Formula & Symmetry & Case & Functional & Remark & Result \\
\hline
Ca2Mg3Zn & P63/mmc & (10-10) surface, 5.3 Å film & HSE06 & - & work function Φ 3.07 eV \\
tetragonal Ba$_2$Rh(101) & #136 & 7.7 Å film & r2SCAN+SOC & - & work function Φ 1.98 eV \\
orthorhombic AgCu$_5$ & #65 & substitutional Mn impurity at the Cu site (MnCu) (site 2 of 3), 1 in 30 & PBEsol & - & mean density of states in a window of roughly ±0.4 eV centred on E$_F$ 0.326 states/eV per atom; spin polarization P close to the Fermi level -9.71 %; net magnetic moment of the simulation cell (spin only) 4.229 μ_B; largest single-site spin moment (m$_{max}$) 3.674 μ_B \\
orthorhombic RbNaCuAs & #40 & - & LDA & - & harmonic average of the effective mass of holes over crystal directions 0.895 m0 \\
trigonal Ga$_3$Se$_2$S & #156 & substitutional Te impurity at the Se site (TeSe) (site 4 of 4), 1 in 12 & HSE06+D3(BJ) & doubtful: it includes the strain energy of another functional's geometry & energy of substitution 0.79 eV \\
monoclinic Ge$_2$Sb$_4$SeTe$_7$ & #8 & - & LDA & - & theoretical occupied-unoccupied gap 0.111 eV \\
MnPdTe4 & P2/m & - & BEEF-vdW & - & net magnetization 0.42 μB/atom \\
monoclinic Ag$_8$Ga$_3$ & #12 & - & PBEsol & - & volume per atom 16.4 Å³/atom \\
rhombohedral Ba$_4$Zn$_2$In(10$\bar{1}$1) & #166 & 9.8 Å film & PBEsol & - & theoretical electronic band gap 0.00 eV \\
Ba$_2$YS$_3$ & - & slab cut parallel to the (10$\bar{1}$0) plane, about 14 Å thick (on the ordered crystal's own axes), with Sr for the outermost Ba & HSE06 & - & mean density of states in a window of roughly ±0.2 eV centred on E$_F$ 0.250 states/eV per atom \\
cubic Hf$_4$Ni$_7$PdSn$_4$ & #215 & - & PET-OMat-S (machine-learned potential) & - & K$_0$ 149 GPa \\
orthorhombic SrYCuS$_3$ & #63 & substitutional As impurity at the S site (AsS) (5-fold site), 1 in 18 & HSE06 & - & theoretical largest energy gap near the Fermi level 1.809 eV; theoretical occupied-unoccupied gap 0.000 eV \\
MgNi$_5$ & - & slab cut parallel to the (010) plane, about 11 Å thick, with Pt for the outermost Ni & mBEEF & - & mean density of states in a window of roughly ±0.2 eV centred on E$_F$ 0.679 states/eV per atom; spin polarization P close to the Fermi level -41.92 %; largest single-site spin moment (m$_{max}$) 0.673 μ_B \\
tetragonal Ca$_2$AgCu$_4$As$_3$ & #115 & neutral Ca-site vacancy (VCa), 30-atom cell, from the pure elements & PET-MAD-S 1.6 (machine-learned potential) & - & ΔE$_f$ 3.48 eV \\
Mn4FeNi5 & C2/m & neutral Ni vacancy (site 3 of 3), 30-atom cell, from the pure elements & PBEsol & - & ΔE$_f$ 1.26 eV \\
tetragonal SrZn$_2$InGa(100) & #107 & 4.4 Å film & HSE12s & doubtful: it includes the strain energy of another functional's geometry & E$_{surf}$ 0.80 J/m^2 \\